Q: What does r2SCAN give for iridium-193 Mössbauer spectra of tetragonal Hf-Rh-Ir compound HfRhIr2 (P4/mmm)?
A: The Ir isomer shift relative to Ir metal is 0.75 mm/s.

Task: estimate the r2SCAN result for iridium-193 Mössbauer spectra of orthorhombic Ca-Ir-Pt compound CaIrPt (Imma).
Answer: Ir isomer shift relative to Ir metal 0.96 mm/s

Task: estimate the r2SCAN result for iridium-193 Mössbauer spectra of tetragonal MgIr4B4 (magnesium iridium boride) (P4_2/nmc).
Answer: Ir isomer shift relative to Ir metal -0.34 mm/s

Task: estimate the r2SCAN result for iridium-193 Mössbauer spectra of orthorhombic V-Ir compound V5Ir (Cmmm).
Answer: Ir isomer shift relative to Ir metal 1.87 mm/s

Q: What does r2SCAN give for iridium-193 Mössbauer spectra of hexagonal Ir-Zn-In compound IrZnIn2 (P6_3/mmc)?
A: The Ir isomer shift relative to Ir metal is -0.61 mm/s.

Task: estimate the r2SCAN result for iridium-193 Mössbauer spectra of orthorhombic Y-Rh-Ir compound Y5Rh2Ir (Pbam).
Answer: Ir isomer shift relative to Ir metal 3.36 mm/s

Task: estimate the r2SCAN result for iridium-193 Mössbauer spectra of tetragonal Mg-W-Ir compound MgWIr2 (P4/mmm).
Answer: Ir isomer shift relative to Ir metal 0.67 mm/s

Task: estimate the r2SCAN result for iridium-193 Mössbauer spectra of hexagonal Zr-Rh-Ir-In compound Zr3RhIrIn3 (P-6).
Answer: Ir isomer shift relative to Ir metal 1.75 mm/s

Q: What does r2SCAN give for iridium-193 Mössbauer spectra of monoclinic W-Rh-Ir compound WRhIr (P2_1/m)?
A: The Ir isomer shift relative to Ir metal is 0.87 mm/s.

Task: estimate the r2SCAN result for iridium-193 Mössbauer spectra of rhombohedral Y-Ni-Ir compound Y3Ni8Ir (R-3m).
Answer: Ir isomer shift relative to Ir metal 1.62 mm/s

Task: estimate the r2SCAN result for iridium-193 Mössbauer spectra of hexagonal Zr6IrGe2 (zirconium iridium germanide) (P-62m).
Answer: Ir isomer shift relative to Ir metal 2.82 mm/s

Task: estimate the r²SCAN+rVV10 result for iridium-193 Mössbauer spectra of trigonal Pt2IrTe6 (platinum iridium telluride) (P-31m).
Answer: Ir isomer shift relative to Ir metal -0.57 mm/s

Task: estimate the r2SCAN result for the 193Ir Mössbauer spectrum of IrPtZnGa (Pmmm).
Answer: Ir isomer shift relative to Ir metal -1.36 mm/s

Q: What does r2SCAN give for the 193Ir Mössbauer spectrum of Ir2AuBe3 (P4/mmm)?
A: The Ir isomer shift relative to Ir metal is -0.14 mm/s.

Task: estimate the r2SCAN result for the 193Ir Mössbauer spectrum of MgRh2Ir (Cmmm).
Answer: Ir isomer shift relative to Ir metal 0.66 mm/s

Q: What does r2SCAN give for iridium-193 Mössbauer spectra of monoclinic Na2PtIr2S6 (sodium platinum iridium sulfide) (C2/m)?
A: The Ir isomer shift relative to Ir metal is -0.66 mm/s.

Task: estimate the r2SCAN result for iridium-193 Mössbauer spectra of monoclinic Ti-Ir-In compound TiIrIn (C2/m).
Answer: Ir isomer shift relative to Ir metal 2.40 mm/s

Q: What does r2SCAN give for iridium-193 Mössbauer spectra of cubic Ti-Fe-Ru-Ir compound TiFeRuIr (F-43m)?
A: The Ir isomer shift relative to Ir metal is 0.90 mm/s and the ΔEQ(Ir) is 0.00 mm/s.

Q: What does r2SCAN give for iridium-193 Mössbauer spectra of tetragonal Cu-Ir-In compound Cu2IrIn (P4/mmm)?
A: The Ir isomer shift relative to Ir metal is -1.11 mm/s.

Task: estimate the r2SCAN result for iridium-193 Mössbauer spectra of trigonal BaCoIrO6 (barium cobalt iridium oxide) (P312).
Answer: Ir isomer shift relative to Ir metal 1.13 mm/s

Q: What does r2SCAN give for iridium-193 Mössbauer spectra of monoclinic La-Ir-Al compound La8IrAl2 (C2/m)?
A: The Ir isomer shift relative to Ir metal is 2.55 mm/s.

Task: estimate the r2SCAN result for the 193Ir Mössbauer spectrum of SrIrSn2Ge (I4mm).
Answer: Ir isomer shift relative to Ir metal -0.11 mm/s

Q: What does r²SCAN+rVV10 give for iridium-193 Mössbauer spectra of monoclinic IrCl6F2 (P2_1/c)?
A: The Ir isomer shift relative to Ir metal is -0.92 mm/s.

Task: estimate the r2SCAN result for iridium-193 Mössbauer spectra of triclinic Ta-Rh-Ir compound Ta4Rh5Ir (P-1).
Answer: Ir isomer shift relative to Ir metal 1.16 mm/s

Task: estimate the r2SCAN result for iridium-193 Mössbauer spectra of cubic Ti-Rh-Ir compound TiRhIr6 (Fm-3m).
Answer: Ir isomer shift relative to Ir metal 0.44 mm/s

Task: estimate the r2SCAN result for iridium-193 Mössbauer spectra of monoclinic Sr-Ir-Sn compound SrIrSn (C2/m).
Answer: Ir isomer shift relative to Ir metal 0.26 mm/s

Q: What does r2SCAN give for iridium-193 Mössbauer spectra of hexagonal La-Mg-Ir-Pt compound La3Mg3Ir2Pt (P-62m)?
A: The Ir isomer shift relative to Ir metal is 2.35 mm/s.

Task: estimate the r2SCAN result for the 193Ir Mössbauer spectrum of Cu2NpIrO8 (Cmmm).
Answer: Ir isomer shift relative to Ir metal 0.30 mm/s

Task: estimate the r2SCAN result for iridium-193 Mössbauer spectra of tetragonal Rh-Ir-Pt compound Rh5Ir2Pt (I4/mmm).
Answer: Ir isomer shift relative to Ir metal 0.57 mm/s

Q: What does r2SCAN give for iridium-193 Mössbauer spectra of orthorhombic Y2Co2IrB6 (yttrium cobalt iridium boride) (Cmmm)?
A: The Ir isomer shift relative to Ir metal is 1.03 mm/s.

Q: What does r2SCAN give for iridium-193 Mössbauer spectra of orthorhombic Ba-Ir-In compound BaIr2In3 (Cmcm)?
A: The Ir isomer shift relative to Ir metal is -0.86 mm/s.

Q: What does r²SCAN+rVV10 give for iridium-193 Mössbauer spectra of tetragonal IrCs2I2Br4 (I4/mmm)?
A: The Ir isomer shift relative to Ir metal is -1.31 mm/s.